First-principles data

Task: estimate the HSE06 result for wurtzite silicon carbide (remark: or more).
Answer: minimum same-k energy spacing from the lowest conduction band to the next near the conduction band minimum in HSE06 3 eV and minimum vertical separation between the two lowest conduction bands near the CBM (HSE06, up to 5 eV) 5.00 eV

Task: estimate the HSE06 result for GaGeO3 (P-31m) (remark: or more).
Answer: minimum same-k energy spacing from the lowest conduction band to the next near the conduction band minimum in HSE06 3 eV

Task: estimate the HSE06 result for delafossite silver indium oxide (remark: or more).
Answer: minimum same-k energy spacing from the lowest conduction band to the next near the conduction band minimum in HSE06 3 eV

Q: What does HSE06 give for Bi2Sr2S5 (P-3m1) (carriers: electrons)?
A: The minimum same-k energy spacing from the lowest conduction band to the next near the conduction band minimum in HSE06 is 0.08 eV and the minimum vertical separation between the two lowest conduction bands near the CBM (HSE06, up to 5 eV) is 0.08 eV.

Task: estimate the HSE06 result for MgSnO3 (R3c) (remark: or more).
Answer: minimum same-k energy spacing from the lowest conduction band to the next near the conduction band minimum in HSE06 3 eV

Task: estimate the HSE06 result for SnGe3O8 (Immm) (remark: or more).
Answer: minimum same-k energy spacing from the lowest conduction band to the next near the conduction band minimum in HSE06 3 eV

Task: estimate the HSE06 result for calcium indate (Fd-3m) (remark: or more).
Answer: minimum same-k energy spacing from the lowest conduction band to the next near the conduction band minimum in HSE06 3 eV

Task: estimate the HSE06 result for thortveitite-type Cd2As2O7 (C2/m) (remark: or more).
Answer: minimum same-k energy spacing from the lowest conduction band to the next near the conduction band minimum in HSE06 3 eV

Q: What does HSE06 give for AlZn2O2N (Cmc2_1) (remark: or more)?
A: The minimum same-k energy spacing from the lowest conduction band to the next near the conduction band minimum in HSE06 is 3 eV.

Task: estimate the HSE06 result for CaB2C2 (I4/mcm) (remark: or more).
Answer: minimum same-k energy spacing from the lowest conduction band to the next near the conduction band minimum in HSE06 3 eV

Task: estimate the HSE06 result for Sn3GeO8 (Immm) (remark: or more).
Answer: minimum same-k energy spacing from the lowest conduction band to the next near the conduction band minimum in HSE06 3 eV

Task: estimate the HSE06 result for ZnBaS2 (Pnma) (carriers: electrons).
Answer: minimum same-k energy spacing from the lowest conduction band to the next near the conduction band minimum in HSE06 0.35 eV and minimum vertical separation between the two lowest conduction bands near the CBM (HSE06, up to 5 eV) 0.35 eV